DFT results

- BaYGe4N7 in P63mc: DFT (r2SCAN) me* (∥ ab) 0.25 mₑ, electron effective mass along c 0.32 mₑ
- tetragonal FeRu₄Al₅ in P4/mmm, No. 123: DFT (r2SCAN) Fe 3d electron count per atom (filled states) 6.8, normalized first moment of the occupied Fe 3d projected density of states about EF -2.77 eV, Ru 4d electron count per atom (filled states) 7.6, normalized first moment of the occupied Ru 4d projected density of states about EF -2.20 eV, Al 3p electron count per atom (filled states) 2.1, normalized first moment of the occupied Al 3p projected density of states about EF -3.83 eV